Simulation summary

Crystal & Space group & expt. & Functional & Mass density [g/cm^3] & Energy above the lowest-energy combination of other phases [meV per atom] & Cohesive energy (E_coh) [eV/atom] \\
\hline
Rb2Ge2Se5 & C2/c, #15 & Rb2Ge2Se5 (phase not stated): density = 4.04 g/cm³ (calculated from X-ray cell) & r2SCAN+rVV10 & 4.09 & -24 & 3.40 \\
TiSnO4 & I41md, #109 & - & r²SCAN & 5.66 & 49 & 5.77 \\
BePdS2 & P-4m2, #115 & - & r²SCAN & 4.49 & 17 & 4.28 \\
cuprite Cu2O & - & density = 6.04 g/cm³ (cubic), cohesive energy = 3.77 eV per atom (heats of formation) & r²SCAN & 6.21 & 20 & 4.03 \\